| crystal | space group | theory | B/G | longitudinal elastic wave velocity (v$_{l}$) [km s⁻¹] | transverse speed of sound [km s⁻¹] | mean sound speed [km s⁻¹] | Debye temperature T$_{D}$ [K] | κ$_{L}$,min [W/(m K)] |
|---|---|---|---|---|---|---|---|---|
| NbIrSe$_{4}$ | Cm, monoclinic | r2SCAN+rVV10 | 2.11 | 3.12 | 1.68 | 1.88 | 200 | 0.46 |